Computed values

| Crystal | Symmetry | System | Method | Remark | Result | experiment |
|---|---|---|---|---|---|---|
| GaLiSSe | P3m1 | neutral gallium self-interstitial (Ga_i), 36-atom cell, from the pure elements | PBE+D3 | doubtful: it includes the strain energy of another functional's geometry | formation enthalpy 1.05 eV | - |
| CoRh | P-6m2 | - | PBE | - | lattice parameter a 2.659 Å; unit-cell edge length c 4.202 Å | - |
| rutile-type Br2Ca | - | - | PBEsol+D3 | doubtful: it includes the strain energy of another functional's geometry | E_form -2.27 eV atom⁻¹ | Br2Ca (orthorhombic, Pnnm): formation enthalpy -672.4 kJ/mol (298 K) |
| MgSb2(100) surface | P2_1/m | 9.1 Å film | LDA | doubtful: it includes the strain energy of another functional's geometry | γ_surf 0.58 J/m² | - |
| HfN8Zr7 | C2/m | neutral zirconium vacancy defect (Vac_Zr) (site 4 of 4), 32-atom cell, from the pure elements | PET-OMAD-S (machine-learned potential) | - | formation enthalpy 3.31 eV | - |
| O2Ti(10-11) surface | P3_121 | 7.8 Å film | PBE | - | mean NN distance 1.821 Å; slab thickness between the outermost nuclei 5.257 Å; minimum interatomic distance 1.808 Å | - |
| S7SeZn8 | P3m1 | - | WC | - | computed largest eigenvalue gap in the neighborhood of the Fermi level 1.735 eV; computed energy gap between occupied and unoccupied states 1.735 eV | - |
| Br2InNbP2 | Pm | - | SevenNet-0+D3(BJ) (machine-learned potential) | - | mean atomic volume 24.0 Å³/atom | - |